Calculated properties

WC run on CoNiSi4 (space group Pmmn, no. 59), +3% biaxial strain in (100), no Poisson relaxation finished: density of states within about 0.4 eV of the Fermi level = 0.237 states/eV per atom, energy relative to the unstrained cell = 27.61 meV/atom, mean in-plane stress, positive in tension = 10.41 GPa
hybrid DFT (HSE06) run on NpSi3 (space group P4/mmm), +2.4% biaxial strain in the (001) plane finished: volume = 17.3 Å³ per atom
sX-LDA run on InAlSbAs (space group Pmm2), on the lattice of InGaSbAs finished: calculated smallest direct gap = 0.586 eV
Stillinger-Weber (force field) run on HgZnSe2 (space group P63mc, no. 186) finished: bulk modulus = 59 GPa
PBEsol+DMFT run on PdNi2 (space group P-3m1, no. 164) finished: calculated band gap = 0.00 eV
DFT-PBEsol run on Au4TeSe5 (space group I4/m, no. 87) (remark: doubtful) finished: reflectance at 589 nm = 78.80 %, extinction coefficient at 589 nm = 5.099, refractive index at 193 nm = 0.875
DFT (r2SCAN) run on La3BiSe2 (space group P-3m1, no. 164), biaxially strained by +1.5% in the (0001) plane finished: density of states within about 0.2 eV of the Fermi level = 0.499 states/eV per atom, energy relative to the unstrained cell = 3.888 meV/atom, mean in-plane stress, positive in tension = 1.323 GPa
WC run on LiInGeSe4 (space group I-4, no. 82) finished: calculated smallest direct gap = 1.255 eV